Within HSE06@PBE, a two-dimensional structure of AuBr is found to have a conduction band minimum below the vacuum level of 2.80 eV.
Within DFT (PBEsol), O at the N position (next to 3 In and 3 Sc) in In3Sc4N7 (space group P-1, triclinic) (1/14 substitution) is found to have a lattice parameter a of 3.228 angstrom, a unit cell dimension b of 7.207 angstrom, a unit cell dimension c of 7.859 angstrom, a ⟨d⟩ from the doped site to its 6 NNs of 2.329 angstrom and a ΔV/V (per-atom volumes) of 0.025 %.
Neutral N on the Al site in ordered In0.5Al0.5N (space group P3m1, trigonal) (36-atom host supercell, chemical potentials taken from the elemental phases) was studied in DFT (PBEsol), where its defect formation enthalpy ΔHf equals 7.46 eV.
In the lab, bulk In0.5Ga0.25Al0.25P (alloy, F-43m) shows a band gap of 2.25 eV (disordered alloy, at direct-indirect crossover composition). The (010) surface plane of ordered In0.5Ga0.25Al0.25P (space group Cm, monoclinic) (6.0 Å thin film) was studied in DFT (PBEsol), where its calculated band-gap energy equals 1.07 eV.